Q: What does Boltzmann equation in the hybrid HSE06 give for O'3-sodium nickel oxide (space group #12) (remark: without scattering by spins)?
A: The highest-to-lowest directional ratio of lattice thermal conductivity κl at room temperature obtained by solving the BTE with HSE06 is 4.41, the min. principal κL (300 K, BTE, HSE06) is 7.56 W/(m K) and the average lattice thermal conductivity at room temperature (HSE06) is 17.53 W/(m K).

Task: estimate the Boltzmann equation in the hybrid HSE06 result for La4Ge3 (space group #220) (remark: without scattering by electrons).
Answer: highest-to-lowest directional ratio of lattice thermal conductivity κl at room temperature obtained by solving the BTE with HSE06 1.00, min. principal κL (300 K, BTE, HSE06) 2.03 W/(m K) and orientationally averaged κph at room temperature from the BTE with HSE06 force constants 2.03 W/(m K)